Computed values

Ta3N5 in non-crystalline form, reaction Ta-N + HF → Ta-F + H-N of one molecule with one Ta-N bond, at one 2.08 Å bond picked for a low transition state, with the attacked Ta bonded to 6 N, and the leaving N to 3 Ta at angles of 90° and 100° to the bond; PBE0-D3(BJ) on r2SCAN+rVV10 geometries (remark: a learned potential made the glass; the molecule falls apart with no barrier; the attacked bond doesn't fully break); calculated Γ-point band gap of the product supercell 3.04 eV
SiOₓ glass (x = 1.5, simulated as Si44O66), reaction Si-O + H2O → Si-OH + H-O of one molecule with one Si-O bond, at one 1.6 Å bond picked as typical, with the attacked Si bonded to 4 O, and the leaving O to 2 Si at an angle of 156° to the bond; r2SCAN+rVV10 (remark: the glass is a bond-switching model); calculated HOMO–LUMO gap at Γ of the initial molecule-free cell 3.02 eV; calculated Γ–Γ gap of the periodic cell at the reactant-complex geometry 2.85 eV
a-SiCN:H with 21 at.% H (modeled as Si46N32C26H28), reaction Si-N + HF → Si-F + H-N of one molecule with one Si-N bond, at one 1.73 Å bond picked as typical, with the attacked Si bonded to 2 N and 2 C, and the leaving N to 3 Si at angles of 121° and 122° to the bond; PBE0-D3(BJ) on r2SCAN+rVV10 geometries (remark: the glass is a bond-switching model; this glass's gap and easiest reactions may be those of defects; the attacked bond doesn't fully break); calculated Γ-point band gap of the product supercell 4.68 eV
amorphous SiO2 (densified), reaction Si-O + H2O → Si-OH + H-O of one molecule with one Si-O bond, at one 1.62 Å bond picked as typical, with the attacked Si bonded to 4 O, and the leaving O to 2 Si at an angle of 137° to the bond; PBE0-D3(BJ) on r2SCAN+rVV10 geometries (remark: the glass is a bond-switching model; the attacked bond doesn't fully break); calculated E_LUMO − E_HOMO at Γ for the TS cell 7.50 eV; calculated Γ-point band gap of the product supercell 8.05 eV